Computed values

Compound & Symmetry & Case & Method & Remark & Result \\
\hline
K2PbSnAs2 & P3m1 & (11-20) surface, 6.3 Å film & r2SCAN+rVV10+SOC & doubtful: it includes the strain energy of another functional's geometry & surface energy 0.47 J/m2 \\
Zr$_{3}$MnAl$_{3}$Si$_{2}$ & P$\bar{6}$2m & neutral vacant zirconium site, 27-atom simulation cell, with respect to the elemental phases & r2SCAN & - & E$_{form}$ 2.33 eV \\
PbCd3Se2Te2 & Pm & neutral Te vacancy (next to 4 Cd), 32-atom cell & HSE06 & - & average nearest-neighbor outward relaxation at the defect site -0.204 Å; largest host-atom relaxation distance 0.924 Å \\
Cs$_{2}$ZnSnTeSe$_{3}$ & Cm & - & HSE06 & - & Te–neighbour distance averaged over the 2 closest atoms 2.739 Å; Se–neighbour distance averaged over the 2 closest atoms 2.554 Å \\
Y3GaSe2 & Immm & (010) surface, 14.4 Å film & PBEsol & - & near-Fermi-level density of states (DOS, window half-width ≈ 0.2 eV) 0.291 states/eV per atom \\
PdNi$_{4}$ & - & thin film exposing the (110) face, ~9 Å thick ({100} of the parent cubic lattice), outermost Pd replaced by Au & HISS & doubtful: the run may have ended in a false, metastable or unconverged electronic or spin state & E$_{vac}$ − E$_{F}$ 4.46 eV \\
In$_{5}$GaSb$_{6}$ & Cm & tellurium atom occupying an antimony lattice site (site 4 of 6), 1 out of 18 & PET-OMAD-S+D3(BJ) (machine-learned potential) & - & substitutional energy -0.48 eV \\
MgYPd & - & thin film exposing the (001) face, ~13 Å thick, indexed on the ordered crystal's axes, outermost Y replaced by Lu & PBEsol & - & mean nearest-neighbour distance 2.752 Å; vertical distance between the top and bottom atoms 11.06 Å; nearest-neighbor distance between a substituted site and the rest of the film 2.744 Å \\